Simulation summary

| Crystal | Space group | System | Theory | Remark | Result |
|---|---|---|---|---|---|
| BaSrSbI(11-20) | R3m | film thickness 4.9 Å | DFT-PBEsol | - | surface energy 0.46 J/m2 |
| InAl2N3 | Cc | (010) surface, 4.9 Å film | PET-OMat-S (machine-learned potential) | - | surface energy 1.84 J/m2 |
| CaYPt2 | P4/mmm | neutral antisite calcium on the yttrium sublattice (Ca(Y)), 32-atom host supercell | DFT-HSE06 | - | density of states within about 0.4 eV of the Fermi level 0.351 states/eV per atom |
| Na2ScSbSeS3 | Pm | - | DFT-PBEsol | - | mean distance from Se to its 6 nearest neighbours 2.843 Å; mean distance from S to its 6 nearest neighbours 2.785 Å |
| W2Ru5Co | Amm2 | neutral missing tungsten atom (V(W)) (site 1 of 2), 32-atom host supercell | DFT-r2SCAN | - | density of states within about 0.4 eV of the Fermi level 0.898 states/eV per atom |
| AuSn5Sb4 | I4/mmm | - | DFT-PBEsol | - | lowest optical phonon at the zone centre (negative if imaginary) 15.97 cm⁻¹ |
| VIr2(001) | I41/amd | film thickness 17.3 Å | DFT-PBEsol | - | surface energy 3.64 J/m2 |
| TiZnIn2 | P4/mmm | Mn substituting for Ti, 12.5% Mn | r2SCAN+rVV10 | doubtful | net spin moment of the cell 4.321 μB |
| WC-type MoN | - | antimony at the molybdenum position (Sb(Mo)), 25% Sb doping | mTASK | - | density of states within about 0.4 eV of the Fermi level 0.377 states/eV per atom |
| Rh3Pt | Pm-3m | neutral Pt vacancy, 32-atom cell, Pt-rich | DFT-HSE06 | doubtful: it includes the strain energy of another functional's geometry | formation energy 2.29 eV |
| B1 CdSe | - | bismuth at the selenium position (Bi(Se)), site fraction 1/16 | PET-OMat-S+D3(BJ) (machine-learned potential) | - | substitution energy 2.16 eV |
| Bi2Sb2Ga2Te9 | - | tin at the antimony position (Sn(Sb)) in a sheet, site fraction 1/4 | DFT-r2SCAN | - | substitution energy -0.04 eV |
| TiNbCo6 | Fm-3m | vanadium at the titanium position, site fraction 1/4 | r2SCAN+SOC | - | substitution energy 0.40 eV |
| MgVI4 | R-3m | - | r2SCAN+D3(BJ) | - | lattice constant a 4.116 Å; lattice constant c 40.94 Å |
| MoCu | P4/mmm | (101) surface, 8.7 Å film | DFT (LDA) | - | calculated band gap 0.00 eV |
| BaIrNiCu(11-20) | R3m | film thickness 4.2 Å | DFT-r2SCAN | doubtful: it includes the strain energy of another functional's geometry | surface energy 1.35 J/m2 |